Calculated properties

Sn5CdO6, free-standing 2D crystal, lattice parameters set to MgSn5O6 values
functional: HSE06@PBE
computed smallest direct gap: 2.393 eV

orthorhombic ordered Mg0.4Hg0.6S in Imm2, no. 44
functional: SevenNet-l3i5 (machine-learned potential)
E_form: -0.63 eV atom⁻¹

monoclinic Ru3CoSi4 in Pm, no. 6
functional: r2SCAN
magnetic moment per atom: 0.12 μB per atom

trigonal Ir5Pt3Si4 in P3m1, no. 156
functional: MACE-MPA-0 (machine-learned potential)
remark: without LO-TO splitting
highest Γ-point phonon frequency: 358 cm^-1